DFT results

compound & space group & system & functional & remark & result \\
\hline
SnMn$_{2}$F$_{6}$ & P-31m & - & r2SCAN+rVV10 & - & maximum spin magnetic moment on a single atom 4.419 μ_B \\
Ga$_{2}$Ti$_{2}$Y (100) & I4/mmm & 8.0 Å thin film & HISS & doubtful: it includes the strain energy of another functional's geometry & surface energy 1.64 J/m^2 \\
GaCuMn & P-6m2 & - & AM05 & - & total magnetic moment per atom 0.95 μB/atom \\
Sn$_{3}$PS$_{4}$F$_{3}$ & R3 & neutral interstitial H (H$_\text{i}$), 33-atom host supercell & DD-PBE0 & - & theoretical largest energy gap near the Fermi level 1.835 eV; theoretical E$_{gap}$ (HOMO-LUMO) 0.711 eV; total magnetic moment per cell 1 μ_B; maximum spin magnetic moment on a single atom 0.154 μ_B \\
chalcopyrite SnZnAs$_{2}$ & - & substitutional Ta impurity at the Sn site (TaSn), substituted fraction x = 1/8 & DFT-r2SCAN & - & length of lattice vector a 5.856 Å; lattice constant c 11.75 Å; avg. dopant–NN distance (4 neighbors) 2.506 Å; relative change in volume per atom -0.559 % \\
Co$_{3}$Nb & R-3m & - & DFT-PBEsol & - & length of lattice vector a 5.092 Å; lattice constant c 18.49 Å; ρ 9.705 g/cm^3; average nearest-neighbor distance 2.459 Å; shortest interatomic distance 2.403 Å \\
CaZrO3 & R3c & (11-20) surface, 5.6 Å film & HSEsol & - & theoretical smallest direct gap 4.885 eV \\
CrAgTe$_{2}$ & R-3m & - & DFT-r2SCAN & - & length of lattice vector a 4.037 Å; lattice constant c 24.52 Å; ρ 5.976 g/cm^3; average nearest-neighbor distance 2.666 Å; shortest interatomic distance 2.641 Å \\
HgAuZr$_{2}$ & Fmmm & - & DFT-PBEsol & - & average DOS within approximately ±0.4 eV of the Fermi level 0.946 states/eV per atom \\
Ca2GaAl & Cmcm & neutral H interstitial, 32-atom cell & DFT-r2SCAN & - & average DOS within approximately ±0.4 eV of the Fermi level 0.524 states/eV per atom \\
RhSr$_{3}$N$_{3}$ & P6$_{3}$/m & substitutional Co impurity at the Rh site (CoRh), substituted fraction x = 1/4 & DFT (LDA) & doubtful: it includes the strain energy of another functional's geometry & energy of substitution -0.27 eV \\
Ir$_{3}$RuY$_{2}$Si$_{4}$ & C222 & substitutional Sb impurity at the Si site (SbSi) (site 2 of 3), substituted fraction x = 1/12 & DFT-r2SCAN & - & length of lattice vector a 5.919 Å; b-axis lattice constant 5.921 Å; lattice constant c 9.653 Å; avg. dopant–NN distance (4 neighbors) 2.560 Å; relative change in volume per atom 1.989 % \\
SnSr$_{2}$O$_{4}$ & P4$_{2}$/ncm & substitutional Ge impurity at the O site (GeO) (site 1 of 3), substituted fraction x = 1/16 & DFT-r2SCAN & doubtful: the moment doesn't fit the electron count, so bands are partly filled on this k-mesh & total magnetic moment per cell 1.125 μ_B; maximum spin magnetic moment on a single atom 0.428 μ_B \\
Au3Sb2 & P-3m1 & - & DFT-HSE06 & - & theoretical energy gap 0.00 eV \\
AgLaAsF & - & (100) surface slab, approximately 8 Å thick, indexed in the unit cell of the ordered structure & MS0 & - & theoretical energy gap 0.00 eV \\
Au$_{6}$BaGe & R-3m & - & r2SCAN+D3(BJ)-ATM & - & volume per atom 22.5 Å³/atom \\
W$_{3}$TaSi$_{8}$ (001) & C2/m & 4.0 Å thin film & DFT-PBEsol & - & theoretical energy gap 0.00 eV \\
PdGaAl & I4mm & (100) surface, 10.0 Å film & r2SCAN+D3(BJ)-ATM & - & surface energy 1.29 J/m^2 \\
Fr$_{2}$GeP$_{2}$ & Ibam & neutral Ge-on-P antisite (GeP), 30-atom host supercell & r2SCAN+D3(BJ)-ATM & - & theoretical largest energy gap near the Fermi level 0.622 eV; theoretical E$_{gap}$ (HOMO-LUMO) 0.622 eV \\
Cu2SnSSe2 & Cmc21 & (110) surface, 17.6 Å film & DFT-PBEsol & - & surface energy 0.36 J/m^2 \\
Al$_{4}$InP$_{2}$As$_{3}$ (010) & Cm & 4.0 Å thin film & HISS & doubtful: it includes the strain energy of another functional's geometry & surface energy 0.70 J/m^2 \\
In$_{4}$AgCu$_{3}$Zr$_{2}$Hf$_{2}$Mg$_{4}$ & Cmm2 & - & PET-OMAD-S (machine-learned potential) & - & ΔE$_{f}$ -0.10 eV per atom \\
In$_{2}$BAs$_{3}$ & P3m1 & substitutional Cd impurity at the In site (CdIn) (site 4 of 4), substituted fraction x = 1/16 & DFT-r2SCAN & doubtful & total magnetic moment per cell 0.976 μ_B \\
GaBiO$_{3}$ & Pmc2$_{1}$ & - & DFT-HSE06 & - & theoretical largest energy gap near the Fermi level 3.654 eV; theoretical E$_{gap}$ (HOMO-LUMO) 3.654 eV \\
Ni$_{4}$Pd$_{3}$Co$_{2}$ & C2/m & - & EAM (force field) & - & B$_{0}$ 158 GPa \\
TiCuGeSi & P4/nmm & - & DFT-r2SCAN & - & average DOS within approximately ±0.2 eV of the Fermi level 0.494 states/eV per atom \\
Ni$_{6}$Sc$_{2}$Si (110) & C2/m & 8.6 Å thin film & DFT-PBEsol & - & work function Φ 3.79 eV \\
Ti$_{2}$Hf$_{3}$Ge$_{3}$ & P6$_{3}$/mcm & substitutional Bi impurity at the Ge site (BiGe), substituted fraction x = 1/12 & r2SCAN+D3(BJ) & - & average DOS within approximately ±0.4 eV of the Fermi level 0.533 states/eV per atom \\
CsHSe & R3m & (11-20) surface, 16.8 Å film & sX-LDA & - & theoretical smallest direct gap 3.188 eV \\
Co$_{2}$NbMg (110) & P4/mmm & 8.6 Å thin film & DFT-PBEsol & - & average DOS within approximately ±0.2 eV of the Fermi level 0.604 states/eV per atom; maximum spin magnetic moment on a single atom 0.000 μ_B \\
AlTlCu$_{2}$S$_{4}$ & I-4 & - & DFT-r2SCAN & - & volume per atom 20.2 Å³/atom \\
Zn$_{4}$Cu$_{2}$Y$_{3}$ & C2/m & - & DFT-HSE06 & - & theoretical energy gap 0.00 eV \\